Calculated properties

Crystal & Symmetry & System & Method & Remark & Result \\
\hline
CaI₂ (001) & Pnnm, orthorhombic & 6.8 Å film & PBEsol+D3(BJ) & doubtful: it includes the strain energy of another functional's geometry & surface energy 0.49 J/m2 \\
In₂GaAlAs₄ & R3m, rhombohedral & neutral In vacancy defect (site 2 of 2), 32-atom cell, from the pure elements & DFT (r2SCAN) & doubtful & formation energy 3.44 eV \\
Hf₂Ga (101) & I4/mcm, tetragonal & 8.3 Å film & DFT (PBEsol) & - & WF 3.80 eV \\
NbW₄ & I4/mmm, tetragonal & - & SCAN & - & DOS within ~0.4 eV of E_F 0.380 states/eV per atom \\